A neutral Pd vacancy (site 2 of 5) in ZrPd14Bi (P4/mmm) (32-atom cell) was studied in DFT (PBEsol), where its density of states N(E) averaged over approximately EF ± 0.4 eV equals 0.995 states/eV per atom.
Zn substituting for Ni (site 5 of 5) in PtNi12Sb3 (P4/mmm) (4.17% Zn) was studied in DFT (PBEsol), where its density of states N(E) averaged over approximately EF ± 0.4 eV equals 1.115 states/eV per atom.
Within DFT (PBEsol), neutral antisite Fe on the Ta sublattice in TaFeB4 (P6/mmm) (24-atom cell) is found to have a density of states N(E) averaged over approximately EF ± 0.4 eV of 0.478 states/eV per atom, a spin polarization ratio near the Fermi energy of 2.82 %, a M_tot per cell of 1.924 μB and a largest local spin magnetic moment μ_spin of 2.330 μB.
HfTi2TaN4 (Pmm2) was studied in DFT (PBEsol), where its density of states N(E) averaged over approximately EF ± 0.4 eV equals 0.396 states/eV per atom.
Ti4InN2S (P-6m2) was studied in HSEsol, where its density of states N(E) averaged over approximately EF ± 0.4 eV equals 0.392 states/eV per atom.
Within DFT (PBEsol), Ti6C3SO (C2) is found to have a density of states N(E) averaged over approximately EF ± 0.4 eV of 0.428 states/eV per atom, a highest Gamma-point phonon wavenumber of the calculated cell of 681.3 cm^-1 and a ΔE_mix vs. C2/m Ti6C3O2 and C2/m Ti6C3S2 of 58.39 meV per atom.
Within r2SCAN meta-GGA, V2Co5Ni (I4/mmm) (remark: doubtful) is found to have a density of states N(E) averaged over approximately EF ± 0.4 eV of 0.618 states/eV per atom, a spin polarization ratio near the Fermi energy of -77.43 %, a largest local spin magnetic moment μ_spin of 1.116 μB and a ΔE_mix vs. Pm-3m VCo3 and Pm-3m VNi3 of -53.06 meV per atom.
Within mBEEF, HfC2 (Cmmm) is found to have a density of states N(E) averaged over approximately EF ± 0.4 eV of 0.164 states/eV per atom.
Te substituting for Se (site 2 of 2) in Ba4Se2IBr (P2/m) (1 in 8) was studied in HISS, where its density of states N(E) averaged over approximately EF ± 0.4 eV equals 0.414 states/eV per atom.
Zr2TiPdTe8 (Pm) was studied in optB88-vdW, where its density of states N(E) averaged over approximately EF ± 0.4 eV equals 0.484 states/eV per atom.
Within DFT (PBEsol), Sc substituting for Ta (site 3 of 3) in Ta5Ru3 (P4/mmm) (1 in 20) is found to have a density of states N(E) averaged over approximately EF ± 0.4 eV of 0.894 states/eV per atom.
A neutral Si vacancy (next to 3 Ge and 1 Si) in Si2GeSn (P-3m1) (32-atom cell) was studied in DFT (PBEsol), where its density of states N(E) averaged over approximately EF ± 0.4 eV equals 0.170 states/eV per atom.